Calculated properties

DFT (PBEsol) gives a LaNbOP(100) slab (P4/nmm) (t$_{film}$ = 12.0 Å) a calculated VBM–CBM gap of 0.00 eV.

r2SCAN meta-GGA gives a Ba$_{3}$N$_{2}$OZn(110) slab (P4/mmm) (t$_{film}$ = 14.4 Å) an E$_{vac}$ − E$_{VBM}$ of 2.42 eV.

rVV10 gives Te-site Br (3-fold site) in hexagonal Sb$_{2}$Te (P-3m1) (1 in every 12 substituted) a substitutional energy of -0.38 eV.

HSE06 hybrid DFT predicts that In substituting for Sn (next to 2 Si and 2 Sn) in Sn2GeSi11 (P1) (1 in 4) (remark: doubtful: it includes the strain energy of another functional's geometry) has a substitutional energy of -0.14 eV.

DFT (PBEsol) predicts that Au$_{2}$Pt$_{7}$ (P-31m) has a wavenumber of the lowest-lying optical phonon at the Brillouin zone centre (negative if imaginary) of 66.81 1/cm.

r2SCAN+rVV10 predicts that ClHNiO (P6$_{3}$mc) has a net magnetic moment μ of 0.50 μ_B/atom.

PET-MAD-S 1.6 (machine-learned potential) predicts that the (001) surface of HfPtPd2 (Cmcm) (4.6 Å film) has a surface energy of 1.78 J/m².

r2SCAN meta-GGA gives the (11-20) surface of MgCuAs (P3m1) (8.2 Å film) a nearest-neighbor distance averaged over all atoms of 2.494 Å, a vertical distance between the film's topmost and bottommost nuclei of 6.599 Å and a shortest interatomic contact of 2.403 Å.

r2SCAN meta-GGA predicts that CdZn4Te5 (I-4) has a hole effective mass (harmonic mean over directions) of 0.223 mₑ.

BLYP gives a CuIrS$_{2}$(001) slab (C2/m) (t$_{film}$ = 12.2 Å) an EA of 4.30 eV.

DFT (PBEsol) predicts that a GaPdPr(010) slab (Pnma) (t$_{film}$ = 4.5 Å) has a nearest-neighbor distance averaged over all atoms of 2.623 Å, a vertical distance between the film's topmost and bottommost nuclei of 2.286 Å and a shortest interatomic contact of 2.501 Å.

HSE06 hybrid DFT predicts that Ge$_{2}$N$_{4}$Zr (I-42d) has an average volume per atom of 11.7 Å^3/atom.

SevenNet-l3i5 (machine-learned potential) gives Ti3SiO (Cmcm) a B$_{0}$ of 168 GPa.

r2SCAN+D3(BJ)-ATM gives N-site B (site 2 of 4) in CN$_{4}$NbW$_{4}$ (P3m1) (1 in every 16 substituted) a mean density of states in a window of roughly ±0.4 eV centred on E$_{F}$ of 0.355 states/eV per atom.

MEAM (force field) gives the (111) surface of L12 PtNi3 (Pm-3m) (4.2 Å film) a surface energy of 1.61 J/m².

r2SCAN+rVV10 gives a MgMoTi$_{2}$(110) slab (P4/mmm) (t$_{film}$ = 4.5 Å) a mean density of states in a window of roughly ±0.2 eV centred on E$_{F}$ of 1.052 states/eV per atom.